tetragonal Pd4TiMg3 in P4/mmm was studied in HSE06 (remark: doubtful), where its density of states N(E) averaged over approximately EF ± 0.2 eV equals 0.360 states/eV per atom.

rhombohedral Sc4S in R-3m was studied in r²SCAN+SOC, where its density of states N(E) averaged over approximately EF ± 0.2 eV equals 1.237 states/eV per atom.

Within r²SCAN+D3(BJ), rhombohedral vanadium disulfide in R-3m ((0001) plane strained biaxially by -1.6%) is found to have a density of states N(E) averaged over approximately EF ± 0.2 eV of 0.676 states/eV per atom, a mean Fermi speed of 3.317 10⁵ m/s, a strain energy per atom of 30.09 meV atom⁻¹ and a mean biaxial stress (tension positive) of -3.436 GPa.

Within GGA-PBEsol, orthorhombic In2Al2N2PAs in Pmm2 is found to have a density of states N(E) averaged over approximately EF ± 0.2 eV of 0.241 states/eV per atom.

Within LAK, tetragonal TiGeSi in P4/mmm (in the WGeSi lattice) is found to have a density of states N(E) averaged over approximately EF ± 0.2 eV of 0.748 states/eV per atom.

Within LDA, trigonal CuNiAs2 in P-3m1 is found to have a density of states N(E) averaged over approximately EF ± 0.2 eV of 0.369 states/eV per atom and a mean Fermi speed of 6.786 10⁵ m/s.

Within WC, tetragonal PtZrY in P4/nmm is found to have a density of states N(E) averaged over approximately EF ± 0.2 eV of 0.961 states/eV per atom.

orthorhombic SnZnCuTi in Pmmm was studied in MS-B86bl, where its density of states N(E) averaged over approximately EF ± 0.2 eV equals 0.415 states/eV per atom and its mean Fermi speed equals 4.919 10⁵ m/s.